Formula; System; Theory; Remark; ⁶⁷Zn C_Q [MHz]
InGaZnO4 in the amorphous phase; "Zn atom (bonded to 5 O; 2.47 Å from the defect) at interstitial H (charge -1; as a hydroxyl; nearest metals Zn at 2.4 Å, Zn at 2.4 Å, Zn at 2.5 Å, In at 2.7 Å and Ga at 2.8 Å)"; LAK on r2SCAN geometries; "such values missed their lab check; a learned potential made the glass; metals trap two of the electrons, and in HSE06 such forms are almost never as stable as charge +1; includes a lasting rearrangement of the glass"; 22.8